Crystal; Space group; Case; Functional; Remark; Result
cubic BaO₁₂Sn₄Zn₃; Im3̄; Zn_Sn; HSE; -; "(2+/+) CTL above the VBM 0.28 eV; (2+/+) CTL below the CBM 2.67 eV; (+/2−) CTL above the VBM 1.01 eV; (+/2−) CTL below the CBM 1.94 eV"
orthorhombic F₂Mg₂O₃Se; Pnma; Cl_O, Wyck. 4c, x/a = 0.16, y/b = 0.25, z/c = 0.1; HSE; -; "(+/0) CTL above the VBM 3.06 eV; (+/0) CTL below the CBM 3.75 eV; (0/−) CTL above the VBM 4.32 eV; (0/−) CTL below the CBM 2.48 eV"
Sr4RhTaO8; Cmmm; Rh on Ta's site; HSE; further charges may be stable; "(0/−) CTL above the VBM 0.48 eV; (0/−) CTL below the CBM 3.02 eV; (−/2−) CTL above the VBM 1.15 eV; (−/2−) CTL below the CBM 2.34 eV; (2−/3−) CTL above the VBM 3.33 eV; (2−/3−) CTL below the CBM 0.17 eV"
LaYTe3; Cmcm; N on Te's site, site 4c at 0 0.91 0.25; HSE; -; "(0/−) CTL above the VBM 0.02 eV; (0/−) CTL below the CBM 0.55 eV"
HfZrO4; Pc; Al on Zr's site next to Ta on Hf's site, an ordered alloy; HSE; -; "(+/0) CTL above the VBM 0.89 eV; (+/0) CTL below the CBM 4.69 eV; (0/−) CTL above the VBM 4.91 eV; (0/−) CTL below the CBM 0.67 eV; (−/2−) CTL above the VBM 5.16 eV; (−/2−) CTL below the CBM 0.42 eV"
tetragonal ordered CaMgGe₀.₅Si₀.₅; P4mm; B_Ge; r²SCAN with HSE06 band edges; -; "(0/−) CTL above the VBM 0.01 eV; (0/−) CTL below the CBM 0.48 eV"
tetragonal hafnium silicate; I4₁/amd; B_Si–V_O; r²SCAN; -; "(2+/+) CTL above the VBM -0.36 eV; (+/0) CTL above the VBM 3.96 eV; (0/−) CTL above the VBM 4.72 eV"
Sr2CaWO6; I4/m; W on Ca's site; HSE; The perfect crystal gains by a distortion that a defect or a carrier set off in another calculation, so it is probably unstable at 0 K, and these numbers are for the undistorted form; "(5+/4+) CTL above the VBM 0.85 eV; (5+/4+) CTL below the CBM 3.68 eV"
monoclinic Ge₂O₆Zr; C2/c; V_O, Wyckoff site 8f, x = 0.13, y = 0.49, z = 0.95; r²SCAN with HSE06 band edges; -; "(2+/0) CTL above the VBM 3.01 eV; (2+/0) CTL below the CBM 3.04 eV; (0/−) CTL above the VBM 4.92 eV; (0/−) CTL below the CBM 1.13 eV; (−/2−) CTL above the VBM 4.98 eV; (−/2−) CTL below the CBM 1.07 eV"
triclinic KLi₄NbO₅; P1̄; V_O, 2i site at (0.42, 0.71, 0.87); DD-RSH-CAM; -; "(2+/+) CTL above the VBM 4.53 eV; (2+/+) CTL below the CBM 3.08 eV; (+/0) CTL above the VBM 4.76 eV; (+/0) CTL below the CBM 2.85 eV; (0/−) CTL above the VBM 6.03 eV; (0/−) CTL below the CBM 1.58 eV"
monoclinic BaH₂O₄Sn₂; P2₁/m; C_O, site multiplicity 2, Wyckoff letter e, coordinates 0.79 0.25 0.71; HSE; -; "(2+/0) CTL above the VBM 0.76 eV; (2+/0) CTL below the CBM 1.89 eV; (0/2−) CTL above the VBM 2.56 eV; (0/2−) CTL below the CBM 0.09 eV"
AgCuS; Cmcm; Cd on Ag's site; HSE; -; "(+/0) CTL above the VBM 0.70 eV; (+/0) CTL below the CBM 0.33 eV; (0/−) CTL above the VBM 0.72 eV; (0/−) CTL below the CBM 0.31 eV"
orthorhombic In₂O₅Ra₂; Ima2; In_Ra; HSE; -; "(+/0) CTL above the VBM 1.87 eV; (+/0) CTL below the CBM 0.01 eV"
zircon-type ZrSiO₄; -; P_Si–V_O; r²SCAN; -; "(3+/+) CTL above the VBM 1.50 eV; (+/0) CTL above the VBM 4.55 eV; (0/−) CTL above the VBM 4.80 eV; (−/3−) CTL above the VBM 4.77 eV"
monoclinic aluminum niobate; -; Mg_Al; r²SCAN with HSE06 band edges; further charges may be stable; "(0/−) CTL above the VBM 1.44 eV; (0/−) CTL below the CBM 3.23 eV"
orthorhombic BeHgSe₂; Pna2₁; F_Se, 4a site at (0.05, 0.6, 0.67); HSE; -; "(+/−) CTL above the VBM 1.38 eV; (+/−) CTL below the CBM 0.54 eV"
BN; F-43m; Mg on B's site next to Mg on B's site; HSE; -; "(0/−) CTL above the VBM 0.58 eV; (0/−) CTL below the CBM 5.22 eV; (−/2−) CTL above the VBM 1.90 eV; (−/2−) CTL below the CBM 3.89 eV"
tetragonal H₅PdRb₃; P4/mbm; Cd_Rb, 4h site at (0.18, 0.68, 0.5); r²SCAN with HSE06 band edges; -; "(+/−) CTL above the VBM 2.48 eV; (+/−) CTL below the CBM 1.32 eV"
monoclinic BBiS₄Sn; P2₁; Be_B; HSE; -; "(+/−) CTL above the VBM 0.50 eV; (+/−) CTL below the CBM 1.56 eV"
α-Al2O3; R-3c; Ca on Al's site next to a vacancy of Al; PBE0; "Ca_Al–v_Al(-4) may not be converged; Ca_Al–v_Al can rearrange into a lower defect"; (3−/4−) CTL above the VBM 3.12 eV
monoclinic HfO2; P21/c; C on O's site next to interstitial Li; HSE; C_O–Li_i(+5) may not be converged; "(5+/+) CTL above the VBM 2.62 eV; (5+/+) CTL below the CBM 3.06 eV"
β-Si3N4; P63/m; C on Si's site; r²SCAN; -; "(+/0) CTL above the VBM -0.01 eV; (0/2−) CTL above the VBM 3.59 eV"
orthorhombic PtSnTe; Pca2₁; N_Te; r²SCAN with HSE06 band edges; further charges may be stable; "(+/−) CTL above the VBM 0.03 eV; (+/−) CTL below the CBM 0.13 eV"
m-zirconia; -; V_O–V_O; HSE; at or just beyond a band edge in HSE06; "(2−/3−) CTL above the VBM 5.23 eV; (2−/3−) CTL below the CBM -0.02 eV"
tetragonal ordered CdSn₀.₅Si₀.₅As₂; I4̄; Dy_Cd, Wyck. 2c, x/a = 0, y/b = 0.5, z/c = 0.25; HSE; 4f levels left out; "(+/0) CTL above the VBM 0.91 eV; (+/0) CTL below the CBM 0.00 eV"
rhombohedral O₂RbSm; R3̄m; Hᵢ; DD-RSH-CAM; 4f levels left out; "(+/−) CTL above the VBM 4.77 eV; (+/−) CTL below the CBM 1.75 eV"
CsGaSe3; P21/c; interstitial H; DD-RSH-CAM; further charges may be stable; "(+/−) CTL above the VBM 1.48 eV; (+/−) CTL below the CBM 2.07 eV"
orthorhombic ordered Sb₂Se₁.₅S₁.₅; Pmc2₁; Sᵢ; r²SCAN+rVV10 with HSE06 band edges; -; "(2+/0) CTL above the VBM 0.46 eV; (2+/0) CTL below the CBM 1.03 eV; (0/2−) CTL above the VBM 1.08 eV; (0/2−) CTL below the CBM 0.41 eV"
trigonal HoLi₃Sb₂; P3̄m1; V_Li, 1a site at (0, 0, 0); r²SCAN with HSE06 band edges; "Its formation energy is below zero at every Fermi level, so either the crystal takes up this defect in bulk, or a competing phase that would limit it isn't listed; 4f levels left out"; "(0/−) CTL above the VBM 0.01 eV; (0/−) CTL below the CBM 0.13 eV"
xenotime-type scandium arsenate; -; N_O; HSE; further charges may be stable; "(3+/2+) CTL above the VBM 1.22 eV; (3+/2+) CTL below the CBM 4.78 eV; (2+/+) CTL above the VBM 1.69 eV; (2+/+) CTL below the CBM 4.31 eV; (+/0) CTL above the VBM 1.98 eV; (+/0) CTL below the CBM 4.02 eV"
cubic BeCd₃S₄; P4̄3m; V_S; r²SCAN with HSE06 band edges; -; "(2+/0) CTL above the VBM 1.11 eV; (2+/0) CTL below the CBM 1.64 eV"
wurtzite gallium nitride; -; Mn_Ga–Hᵢ; HSE; at or just beyond a band edge in HSE06; "(0/−) CTL above the VBM 3.25 eV; (0/−) CTL below the CBM -0.05 eV"